First-principles data

## KO8S2V (R-3), fluorine incorporated on the oxygen sublattice (F_O) (4-fold site), 1 in 32
GGA-PBEsol results
total magnetization of the cell: 9 μ_B
maximum spin magnetic moment on a single atom: 1.822 μ_B

## Mg2V2O7 (C2/c), neutral V vacancy, 44-atom cell
PBEsol+U results
total magnetization of the cell: 1 μ_B
maximum spin magnetic moment on a single atom: 0.396 μ_B

## Al3Ru (P42/mnm), silicon incorporated on the aluminum sublattice (Si_Al) (9-fold site), 1 in 24
MS2 results
remark: doubtful
total magnetization of the cell: 0.085 μ_B
maximum spin magnetic moment on a single atom: 0.010 μ_B

## La3AgSiSe7 (P63), As substituting for Se (site 1 of 3), 1 in 28
r²SCAN results
total magnetization of the cell: 1 μ_B
maximum spin magnetic moment on a single atom: 0.258 μ_B